GaEt3 adsorbed on Si(110), with one H on each top Si atom, not dissociated, surface concentration 0.80E14 cm-2 by r2SCAN+rVV10 => deformation energy of the surface 0.01 eV, deformation energy of the adsorbate 0.02 eV, interaction energy of the deformed adsorbate and surface -0.60 eV, nonlocal dispersion term of the adsorption energy -0.40 eV